Calculated properties

Q: What does r2SCAN+rVV10 give for ScCr2O3Cl3 (Pmmn)?
A: The shear modulus is 30 GPa and the elastic modulus is 74 GPa.

Q: What does DFT (r2SCAN) give for ScNi2Zn (Fm-3m)?
A: The shear modulus is 30 GPa and the elastic modulus is 83 GPa.

Task: estimate the r2SCAN+rVV10 result for Ba2AuAs (R-3m, rhombohedral) (no spin).
Answer: shear modulus 15 GPa and elastic modulus 38 GPa

Task: estimate the r2SCAN+rVV10 result for HgSi2O4Cl2 (P21/m, monoclinic).
Answer: shear modulus 14 GPa and elastic modulus 37 GPa